Simulation summary

We ran r2SCAN+rVV10 shifted to the HSE06 gap on Sr4SbAsI2 (P2/m, No. 10) and found that its calculated absorption edge offset above Eg is 0.33 eV, its direct absorption onset at α = 10 μm⁻¹ is 2.47 eV, its absorption coefficient at 589 nm from direct transitions is 1.9 per μm and its η_max of an ideal 0.5 μm thick solar cell (direct transitions only) is 21.8 %.
We ran r2SCAN shifted to the HSE06 gap with spin–orbit coupling on BiCu5S4 (Pmmn) and found that its calculated absorption edge offset above Eg is 0.16 eV, its direct absorption onset at α = 10 μm⁻¹ is 0.78 eV, its absorption coefficient at 589 nm from direct transitions is 38 per μm and its η_max of an ideal 0.5 μm thick solar cell (direct transitions only) is 13.6 %.
When LaBaSb2Te6 (P21/c, No. 14) is calculated with r2SCAN+rVV10 shifted to the HSE06 gap, the calculated absorption edge offset above Eg is 0.51 eV, the direct absorption onset at α = 10 μm⁻¹ is 1.14 eV, the absorption coefficient at 589 nm from direct transitions is 60 per μm and the η_max of an ideal 0.5 μm thick solar cell (direct transitions only) is 7.8 %.
We ran r2SCAN shifted to the HSE06 gap on CaGdCuSeS2 (Cmcm) and found that its calculated absorption edge offset above Eg is 0.57 eV, its direct absorption onset at α = 10 μm⁻¹ is 3.35 eV, its absorption coefficient at 589 nm from direct transitions is 0.00 per μm and its η_max of an ideal 0.5 μm thick solar cell (direct transitions only) is 10.4 %.
We ran r2SCAN+rVV10 shifted to the HSE06 gap on HgPb4Br8 (C2/m, No. 12) and found that its calculated absorption edge offset above Eg is 0.52 eV, its direct absorption onset at α = 10 μm⁻¹ is 3.93 eV, its absorption coefficient at 589 nm from direct transitions is 0.00 per μm and its η_max of an ideal 0.5 μm thick solar cell (direct transitions only) is 6.2 %.
We ran r2SCAN+rVV10 shifted to the HSE06 gap on ThCu2AgCl8 (P-1, No. 2) and found that its calculated absorption edge offset above Eg is 0.00 eV, its direct absorption onset at α = 10 μm⁻¹ is 1.06 eV, its absorption coefficient at 589 nm from direct transitions is 0.65 per μm and its η_max of an ideal 0.5 μm thick solar cell (direct transitions only) is 24.3 %.
When LaSr2NaSe4 (P2/m, No. 10) is calculated with r2SCAN+rVV10 shifted to the HSE06 gap, the calculated absorption edge offset above Eg is 0.89 eV, the direct absorption onset at α = 10 μm⁻¹ is 3.37 eV, the absorption coefficient at 589 nm from direct transitions is 0.00 per μm and the η_max of an ideal 0.5 μm thick solar cell (direct transitions only) is 3.3 %.
We ran r2SCAN+rVV10 shifted to the HSE06 gap on Ba2SiAs2 (P21/c, No. 14) and found that its calculated absorption edge offset above Eg is 0.38 eV, its direct absorption onset at α = 10 μm⁻¹ is 1.81 eV, its absorption coefficient at 589 nm from direct transitions is 20 per μm and its η_max of an ideal 0.5 μm thick solar cell (direct transitions only) is 18.8 %.
We ran r2SCAN+rVV10 shifted to the HSE06 gap on Cs3BP2 (C2/c, No. 15) and found that its calculated absorption edge offset above Eg is 0.05 eV, its direct absorption onset at α = 10 μm⁻¹ is 2.78 eV, its absorption coefficient at 589 nm from direct transitions is 0.00 per μm and its η_max of an ideal 0.5 μm thick solar cell (direct transitions only) is 10.9 %.
When InTl2NaI4 (P2/m, No. 10) is calculated with r2SCAN+rVV10 shifted to the HSE06 gap, the calculated absorption edge offset above Eg is 0.23 eV, the direct absorption onset at α = 10 μm⁻¹ is 3.01 eV, the absorption coefficient at 589 nm from direct transitions is 0.76 per μm and the η_max of an ideal 0.5 μm thick solar cell (direct transitions only) is 17.8 %.
We ran r2SCAN shifted to the HSE06 gap on Sr2MgRhO6 (I4/m) and found that its calculated absorption edge offset above Eg is 0.33 eV, its direct absorption onset at α = 10 μm⁻¹ is 1.64 eV, its absorption coefficient at 589 nm from direct transitions is 58 per μm and its η_max of an ideal 0.5 μm thick solar cell (direct transitions only) is 24.5 %.
When MnSbSe2Br (Pnma, No. 62) is calculated with r2SCAN+rVV10 shifted to the HSE06 gap, the calculated absorption edge offset above Eg is 0.30 eV, the direct absorption onset at α = 10 μm⁻¹ is 2.64 eV, the absorption coefficient at 589 nm from direct transitions is 0.00 per μm and the η_max of an ideal 0.5 μm thick solar cell (direct transitions only) is 13.0 %.